{"formula": "HfSiO4", "sg": "I41/amd", "case": "Pd on Hf's site", "xc": "HSE06 hybrid DFT", "remark": "this charge state isn't settled", "r_min(Pd–O), charge state q = -2 [Å]": 2.16, "Pd dopant offset from the lattice site at q = -2 [Å]": 0.02, "r_min(Pd–O), charge state q = -3 [Å]": 2.22, "Pd dopant offset from the lattice site at q = -3 [Å]": 0.01}
{"formula": "HfZrO4", "sg": "P-1", "case": "Pd on Zr's site, an ordered alloy", "xc": "DD-RSH-CAM", "r_min(Pd–O), charge state q = 0 [Å]": 1.91, "Pd dopant offset from the lattice site at q = 0 [Å]": 0.30, "r_min(Pd–O), charge state q = -1 [Å]": 1.95, "Pd dopant offset from the lattice site at q = -1 [Å]": 0.30, "r_min(Pd–O), charge state q = -2 [Å]": 1.96, "Pd dopant offset from the lattice site at q = -2 [Å]": 0.79}